Formula	System	Method	Result
HNMe2 adsorbed on Si(110), with one H on each top Si atom	molecular adsorption, coverage 0.80 nm⁻²	r2SCAN+rVV10	shortest nonbonded distance from adsorbate N to surface Si 3.09 Å
NH3 adsorbed on α-cristobalite SiO2(101) with 4.9 Cl per nm²	coverage 0.61 per nm², intact	r2SCAN+rVV10	shortest nonbonded distance from adsorbate N to surface Si 3.31 Å; largest change in N-H bond length on adsorption 0.001 Å